First-principles data

When an In atom (bonded to 6 O; 3.71 Å from the defect) at an O vacancy holding one H (charge +1; as H on metal; the missing O was bonded to 3 In and 1 Zn; nearest metals Zn at 2.1 Å, In at 2.1 Å, In at 2.6 Å, In at 2.8 Å and Ga at 3.0 Å) in a-InGaZnO4 is calculated with r²SCAN (remark: not checked against measurements; a learned potential made the glass; the structure isn't a minimum in HSE06; without the cell's charged background, about 0.2 eV higher per unit of positive charge; with the core hole its sign may differ), the initial-state In 1s binding-energy shift (relative to its element's mean in the defect-free film) is 0.15 eV and the initial-state In 1s binding-energy shift (relative to the same atom without the defect) is 0.26 eV.